According to LAK, SnCo7 [Fm-3m, cubic] (uniaxial strain ε = +2.4% along [110]) (remark: doubtful) has an energy relative to the unstrained cell of 0.991 meV/atom and a uniaxial stress, positive in tension of 0.474 GPa.
At the SevenNet-0 (machine-learned potential) level, Hf4BP3 [Pm-3m, cubic] (remark: without LO-TO splitting) shows a highest zone-center phonon of 311 cm-1.